RPBE//rev-vdW-DF2 run on the reaction cyclo[CH2CH2CH2CH2CH2CH]* → cyclo[CH2CH2CH2CH2CHCH]* + H* on Ru(0001) (remark: not checked against measurements) finished: reaction energy at infinite separation of the adsorbed species = -0.24 eV
r²SCAN-D4//ωB97X-D3(BJ) run on gas-phase dissociative ionization e⁻ + styrene → C8H7 (SMILES [CH]=Cc1ccccc1) + H⁺ + 2 e⁻ finished: thermodynamic threshold energy at 0 K = 18.10 eV
rev-vdW-DF2 on r²SCAN+rVV10 geometries run on one Ta atom on free-standing monolayer h-BN with a four-atom hole (one N and its three neighbours) (remark: the same calculation in r2SCAN+rVV10 missed its lab check) finished: E_bind at the most favourable binding site, free-atom reference, positive when bound = 12.97 eV, energy at the most stable site relative to an adatom on the pristine sheet = -12.30 eV
r²SCAN+rVV10 run on a 3-atom Pd cluster on bare β-Mo2N(001), lowest form found, unreacted with the surface (remark: this method missed its lab check; the slab's magnetism may be an artefact; this method wrongly makes the bulk metal magnetic) finished: energy per atom relative to the bulk metal = 0.22 eV
DFT-r2SCAN run on α-AlF3 (R-3c), Cr on Al's site finished: shortest Cr–F bond length, q = +2 = 1.76 Å, off-center distance of the Cr dopant, charge state +2 = 0.00 Å, shortest Cr–F bond length, q = +1 = 1.82 Å, off-center distance of the Cr dopant, charge state +1 = 0.00 Å, shortest Cr–F bond length, q = 0 = 1.90 Å, off-center distance of the Cr dopant, charge state 0 = 0.00 Å
DFT-HSE06 run on β-Ga2O3 (C2/m, monoclinic), complex of an O monovacancy and an O monovacancy, on the O site with 3 Ga neighbours at a mean 1.91 Å and the O site with 3 Ga neighbours at a mean 1.87 Å, net spin 0 μB at charge +2 and 1 μB at charge +1 (remark: one charge is never the lowest (negative U)) finished: total mass-weighted distortion ΔQ (+2/+1) = 5.23 amu^½ Å, maximum ionic displacement between the +2 and +1 charge states = 0.56 Å
HSE06 on r²SCAN+rVV10 geometries run on an SnS-type monolayer of SnS, at -2% biaxial strain, uniform polarization reversal at fixed lattice (remark: not checked against measurements; not at this method's own saddle) finished: ferroelectric switching barrier = 61.27 meV per 4-atom cell
ωB97X-D3(BJ) run on gas-phase formation of BCl2CH2CH3 and Zn(C2H5)Cl from BCl3 and Zn(C2H5)2 via ligand exchange finished: reaction entropy ΔS_r (298 K, 1 bar) = 5.3 J/(mol K), zero-point energy correction to the reaction enthalpy = 4.0 kJ mol⁻¹
scalar-relativistic LDA run on isolated neutral Ti–Pd atom pair, lowest electronic state found, classical scattering by the repulsive part of the potential, by centre-of-mass energy (remark: not checked against measurements) finished: transport cross-section σ_tr at E = 100 eV = 3.74 Å², transport cross-section σ_tr at E = 300 eV = 2.40 Å², transport cross-section σ_tr at E = 1000 eV = 1.36 Å², transport cross-section σ_tr at E = 3000 eV = 0.699 Å²
r²SCAN+rVV10 run on vacancy of oxygen at the 180-degree domain wall on (100) in polar orthorhombic (Pca21) HfO2, with the tetragonal pattern reversed and the polar layers in register, charge 0, defect at (0.25, 0.75, 0.25) of the non-polar parent's cell, 3-fold O site, one defect per 51 Å² of wall, wall moving with oxygen crossing the cation plane (remark: not checked against measurements) finished: ΔE‡ for motion of the undefected domain wall, same area of wall = 0.097 eV
PBE0-D3(BJ)//ωB97X-D3(BJ) run on gas-phase dissociative ionization e⁻ + TeH(OMe) → TeH + OCH3⁺ (rearranged) + 2 e⁻ (remark: not checked against measurements) finished: thermodynamic threshold energy at 0 K = 9.22 eV
r²SCAN+rVV10 run on one Au atom on free-standing monolayer h-BN with a Stone-Wales defect, at its deepest site (remark: the atom heals the defect) finished: vertical displacement from the sheet midplane, upward positive = 2.42 Å, Bader charge of Au = -0.11 e, atomic moment of gold by Hirshfeld analysis = 0.81 Bohr magnetons, M_tot = 1 Bohr magnetons, minimum Au–N distance = 2.39 Å
ωB97M-V//ωB97X-D3(BJ) run on gas-phase fragmentation of the PO2F⁻ anion to O⁻ and neutral POF (remark: not checked against measurements) finished: fragmentation energy at 0 K = 5.02 eV
DFT-r2SCAN run on Si2ON2 (Cmc21, orthorhombic), P replacing O finished: shortest P–Si bond length, q = 0 = 2.16 Å, off-center distance of the P dopant, charge state 0 = 0.92 Å, shortest P–Si bond length, q = -1 = 2.10 Å, off-center distance of the P dopant, charge state -1 = 0.93 Å
rev-vdW-DF2//r²SCAN+rVV10 run on bare W(110) surface, reaction HfCl4 → HfCl3* + Cl* at a full inhibitor layer of butyl(dimethylamino)dimethylsilane (bound by SiMe2(nBu)(NMe2) → SiC8H20N* + ½ H2; 2.0 per nm²), 1.48 nm² cell (remark: not checked against measurements; from a constrained structure, not a true saddle; the inhibitors move aside, over an unknown barrier; the top may be a constrained point on the way into the layer) finished: energy of the transition state with respect to the separated reactants = -0.51 eV, ΔE_TS, inhibited minus uninhibited surface, each at its best site = 2.11 eV
ωB97X-D3(BJ) run on gaseous IrO2I, name: iododioxoiridium finished: ω_harm (mode 1 of 6, numbered by increasing wavenumber) = 150 cm⁻¹, ω_harm (mode 2 of 6, numbered by increasing wavenumber) = 207 cm⁻¹, ω_harm (mode 3 of 6, numbered by increasing wavenumber) = 220 cm⁻¹, ω_harm (mode 4 of 6, numbered by increasing wavenumber) = 290 cm⁻¹, ω_harm (mode 5 of 6, numbered by increasing wavenumber) = 1045 cm⁻¹, ω_harm (mode 6 of 6, numbered by increasing wavenumber) = 1099 cm⁻¹
DFT-PBEsol run on Mg-doped polar orthorhombic ZrO2 (Pca2₁) with Mg on 3.12% of cation sites and charge-compensating vacancies on 1.56% of O sites, clamped to the polar phase's (001) plane at -3% biaxial strain, in its own lowest orientation, one quasi-random Zr31MgO63 cell (remark: not checked against measurements) finished: energy relative to the polar o-phase (Pca2_1) film = -57.6 meV per formula unit
scalar-relativistic CCSD(T) run on isolated neutral He–Tl atom pair, lowest electronic state found, spin-unrestricted (remark: unlike r2SCAN's) finished: net unpaired electron count at an internuclear distance of 0.6 Å = 1
RPBE//r²SCAN+rVV10 run on (0001) surface of β-Si3N4 terminated by NH2 (6.0 nm⁻²) and NH (6.0 nm⁻²), etch step (*N)2GeF2 + H2O(g) → (*N)GeF2(OH) + *NH (H2O breaking the Ge-N back bond; once the site has reacted with 1 HF; Ge in place of the reacting Si atom; the site also has a dative bond to *NH2), 1.50 nm² cell (remark: not checked against measurements) finished: ΔE_ads prior to reaction (< 0 when bound) = -0.25 eV, energy change on forming the product from the separated reactants = 0.22 eV
HSE06 + transition-state theory with r²SCAN prefactors run on vacant O site in amorphous In–Ga–Zn oxide (In:Ga:Zn = 5:1:6), 162-atom sample no. 2 (remark: a learned potential made the glass; not checked against measurements; corrected for the glass's own relaxation) finished: activation energy E_a for diffusion of the defect with charge +2 between 100 and 400 °C = 1.54 eV, log10 of the diffusion pre-exponential factor D_0 in cm²/s, charge state +2, 100 to 400 °C = 0.0
r²SCAN+rVV10 run on NiCl2 in its bulk form (R-3m), etch reaction NiCl2(s) + 2 CNCH3(g) → NiCl2(CNCH3)2(g) (remark: another spin state is close in energy) finished: overall reaction energy per removed atom = -0.22 eV
transition-state theory on r²SCAN+rVV10 run on bare Co(0001) surface, butanethiol adsorbed, 0.84 nm² cell finished: E_a(molecular desorption, 250 °C) in the Arrhenius rate law = 1.53 eV, log10 of the prefactor of molecular desorption in s⁻¹ at 250 °C = 18.0, log10 k_des (k_des in s⁻¹) for desorption of the intact molecule at 150 °C = -0.2, log10 k_des (k_des in s⁻¹) for desorption of the intact molecule at 250 °C = 3.3, log10 k_des (k_des in s⁻¹) for desorption of the intact molecule at 350 °C = 5.6, log10 k_des (k_des in s⁻¹) for desorption of the intact molecule at 450 °C = 7.3
DFT-HSE06 run on cubic In2O3, As replacing O, charge +1, As relaxed off the site finished: distance r(As–O) to the nearest O (counting atoms neighbouring As or its initial position) = 1.86 Å, As–O bond-stretching force constant (closest O atom among the neighbours of As and of its original site) = 15.2 eV/Å², distance r(As–In) to the nearest In (counting atoms neighbouring As or its initial position) = 2.39 Å, As–In bond-stretching force constant (closest In atom among the neighbours of As and of its original site) = 13.7 eV/Å², As–In distance for the 2nd to 3rd nearest In atoms among the neighbors of As and of its initial site = 2.58 Å, longitudinal force constant between As and each of the 2nd to 3rd nearest In atoms neighboring it or its starting site = 7.6 eV/Å²
r²SCAN+rVV10 with HSE06 band edges run on α-GeTe (R3m), Ir on Ge's site (remark: spin-orbit coupling matters here, and is left out; less sure for a partly filled d or f shell; this method missed its lab check) finished: transition level ε(+1/-3) measured from the VBM = 0.32 eV, transition level ε(+1/-3) measured down from the CBM = 0.40 eV
r²SCAN+rVV10//rev-vdW-DF2 run on CH adlayer on the Mo(110) surface, 1.12 nm² cell (remark: at best metastable in rev-vdW-DF2; lies above a mixture of thinner and denser layers in rev-vdW-DF2) finished: adlayer formation energy per adsorbate at 12.5/nm², with gaseous CH4 and H2 as reference states = 1.06 eV
r²SCAN+rVV10 run on Ta2O5 glass, one He atom, at one cell's lowest site, centred 2.62 Å from the nearest atom of the undisturbed glass, closest contact He to O 2.65 Å, at rest (remark: a learned potential made the glass) finished: highest harmonic frequency from the guest-only partial Hessian = 250 cm⁻¹, 2nd highest harmonic vibrational wavenumber of the guest in the rigid glass = 120 cm⁻¹, ω_harm of the guest (3rd highest mode, fixed host) = 100 cm⁻¹
optB86b-vdW on r²SCAN geometries run on ZrN (Fm-3m, cubic), vacancy-assisted Na migration, on Zr's site, paired with a vacancy of Zr (remark: the same calculation in r2SCAN missed its lab check) finished: Q at fixed vacancy concentration = 3.90 eV
B2GP-PLYP-D3(BJ)//ωB97X-D3(BJ) run on e + VOBr3 → O + VBr3+ + 2e (dissociative ionization, gas phase) (remark: not checked against measurements) finished: thermodynamic threshold energy at 0 K = 15.07 eV
PBEsol (partly with r²SCAN force constants) + T-matrix and Boltzmann transport run on InP, vanadium replacing In, neutral, 2 unpaired electrons, 1e20 defects/cm³ (remark: the same calculation in r2SCAN missed its lab check; leaves out scattering by the defect's spin or reorientation) finished: mean phonon relaxation rate due to defect scattering at 0.5 THz = 0.041 ns⁻¹, mean phonon relaxation rate due to defect scattering at 1 THz = 1.2 ns⁻¹, mean phonon relaxation rate due to defect scattering at 1.5 THz = 12 ns⁻¹, mean phonon relaxation rate due to defect scattering at 2 THz = 41 ns⁻¹, mean phonon relaxation rate due to defect scattering at 3 THz = 71 ns⁻¹
rev-vdW-DF2 run on pristine Au(111), ordered monolayer of the thiol C12H26S (R-SH → RS* + ½ H2, R = dodecyl), 4.58 molecules per nm², 1 per cell (remark: this kind of calculation missed its lab check; without the metal adatoms that real thiolates bind; such changes were mostly too negative; without the herringbone reconstruction) finished: work function change upon coating = -1.43 eV
optB88-vdW//rev-vdW-DF2 run on the reaction Rh(MeCp)(chd)* → Rh(chd)* + (MeCp)* on Rh(211), chd: 1,3-cyclohexadiene (remark: this method puts whole depositions too far uphill) finished: reaction energy at infinite separation of the adsorbed species = -2.04 eV
ωB97M-V//ωB97X-D3(BJ) run on gaseous InCl(OtBu)⁺, cation of: (tert-butoxo)chloroindium (remark: the ion is at best metastable) finished: multiplicity of the electronic ground state = 1